Calculated properties

Within r²SCAN, Al2 N1 Ti6 (I4/mmm, no. 139) is found to have a bulk modulus B of 143 GPa. Within r²SCAN, Al1 Ga1 Ta4 (P4/mcc, no. 124) is found to have a bulk modulus B of 197 GPa. In2 Pt9 Ta1 (P4/mmm, no. 123) was studied in r²SCAN, where its bulk modulus B equals 233 GPa. Co1 Ga1 Rh1 Y2 (Imm2, no. 44) was studied in r²SCAN, where its bulk modulus B equals 102 GPa. Within r²SCAN, Al3 Ge4 La2 (Cmce, no. 64) is found to have a bulk modulus B of 73 GPa. Within r²SCAN, In1 Ni1 Se2 (Cc, no. 9) is found to have a bulk modulus B of 58 GPa. C₅H₄CaN₂O₅ (P2₁/c, no. 14) was studied in r2SCAN+rVV10, where its bulk modulus B equals 46 GPa. Ga2 Mn1 Pd6 (C2/m, no. 12) was studied in r²SCAN, where its bulk modulus B equals 164 GPa. Ga2 Ir4 Sc1 Zn1 (P4/mmm, no. 123) was studied in r²SCAN, where its bulk modulus B equals 227 GPa. Al1 B4 Y1 (Pbam, no. 55) was studied in r²SCAN, where its bulk modulus B equals 182 GPa. Mg1 Sr4 Zn2 (R3̄m, no. 166) was studied in r²SCAN, where its bulk modulus B equals 20 GPa. Gd1 Lu1 S3 (Cmcm, no. 63) was studied in r²SCAN, where its bulk modulus B equals 83 GPa.